Calculated properties

The etch step (*Ge)SiH2(OH) → *GeH + SiH(OH)(g) (SiH(OH) leaving) on Ge(111) with a monolayer of H (one on each outermost Ge atom) (A_cell = 1.25 nm²) was studied in HSE06-D3(BJ)//r2SCAN+rVV10 with a CCSD(T) cluster correction (remark: r2SCAN+rVV10 missed its lab check on barriers; the products lie above the transition state; the saddle covers only part of the step), where its activation energy E_a equals 2.29 eV and its overall barrier height (greatest energy of any state above any preceding one, desorption steps included) equals 2.42 eV.
Within rev-vdW-DF2//r2SCAN+rVV10, the etch step (*O)3SiF + HF(g) + HF(g) → (*O)2SiF2 + *OH + HF(g) (HF breaking the Si-O back bond, with a second HF as the proton's relay; once the site has reacted with 1 HF) on siloxane-terminated α-quartz SiO2(0001), bare (A_cell = 1.44 nm²) (remark: r2SCAN+rVV10 missed its lab check on barriers) is found to have an activation energy E_a with respect to the adsorbed reactant state of 0.73 eV, a TS energy relative to isolated reactants of 0.05 eV and an activation energy of the reverse reaction starting from the adsorbed products of 0.18 eV.